[r²SCAN] β-Si3N4(0001) slab functionalized with 6.0 NH2 and 6.0 NH per square nanometre, onto which 2.7 HCl per square nanometre were added, one impact of a neutral 25 eV Ar atom, incident along the normal, aimed at a point 0.1 Å from the highest Si atom, on a line that passes 1.66 Å from H 4.3 Å above the top and 1.73 Å from N 3.3 Å above the top, slab at 0 K, at the moment of the greatest force on the projectile (remark: not checked against measurements; one trajectory, not a mean): potential energy relative to the slab at rest and the projectile at infinity = 8.19 eV
[PBEsol on r2SCAN geometries] Si(100)-(2×1), with one Br on each dimer atom, one impact of a neutral 50 eV Ar atom, incident along the normal, aimed at a point 0.1 Å from the highest Si atom, on a line that passes 0.77 Å from Br 2.1 Å above the top and 0.10 Å from Si at the top, slab at 0 K, at the moment of the greatest force on the projectile (remark: not checked against measurements; one trajectory, not a mean): potential energy relative to the slab at rest and the projectile at infinity = 24.55 eV
[PBEsol on r2SCAN geometries] hydroxylated monoclinic HfO2(-111), with 2.3 terminal OH, 2.3 bridging OH and 2.3 H2O per nm², one impact of a neutral 50 eV Ar atom, incident along the normal, on a line that passes 1.16 Å from H 0.2 Å above the top and 1.18 Å from O 0.3 Å below the top, slab at 0 K, at the moment of the greatest force on the projectile (remark: not checked against measurements; one trajectory, not a mean): potential energy relative to the slab at rest and the projectile at infinity = 26.48 eV